Q: What does r²SCAN+rVV10 give for the cubic Na(110)/orthorhombic YSi(010) interface?
A: The W_sep is 0.707 J m⁻², the shortest film–substrate distance is 3.30 angstrom and the work function difference (film minus the substrate) is 0.429 eV.

Task: estimate the r²SCAN+rVV10 result for the tetragonal In(001)/cubic HgPo(100) interface.
Answer: W_sep 0.889 J m⁻², shortest film–substrate distance 3.05 angstrom and work function difference (film minus the substrate) -0.785 eV

Task: estimate the r²SCAN+rVV10 result for the cubic Ni(111)/cubic BP(110) interface, fit 3 (remark: this method failed a lab check: work of separation).
Answer: W_sep 3.22 J m⁻²

Q: What does r²SCAN+rVV10 give for the cubic YH2(111)/cubic CeO2(111) interface (remark: this method failed a lab check: work of separation)?
A: The W_sep is 2.64 J m⁻².